First-principles data

According to LDA on r2SCAN+rVV10 geometries, a T-phase (P42/nmc) Hf0.5Zr0.5O2 (110) film with 6 layers of metal ions and vacuum on both sides (indexed on a 3.6 × 3.6 × 5.2 Å cell, Hf and Zr in alternate planes, at +3% biaxial strain, bare, held to its symmetry) (remark: not checked against measurements; keeps its phase only while its symmetry is held) has a specific surface energy (mean of both faces, relative to the equally strained crystal) of 2.33 J/m², a total energy minus that of the strain-free bulk P21/c structure of 885.4 meV per cation and a magnitude of the vacuum potential step across the slab of 0.01 eV.
According to LAK, CuAu3 [Pm-3m] (r2SCAN lattice parameters and atomic positions) has a ρ₀λ product (constant mean free path approximation) of 9.72 ×10⁻¹⁶ Ω m².